At the r2SCAN+rVV10 level, the etch step *Hf + *OH + HCl(g) + H2O(g) → *Hf-Cl + H2O(g) + H2O(g) (HCl turning OH into H2O, with H2O as the proton's relay) on aminated monoclinic HfO2(001), with 3.8 bridging NH2 and 3.8 bridging OH per nm² (1.06 nm² cell) (remark: the surface is metastable, as it has a lower form) shows a r‡(O-Hf), longer of two cleaved bonds of 2.22 Å and a lower limit of the imaginary vibrational frequency at the transition state of 110 cm⁻¹.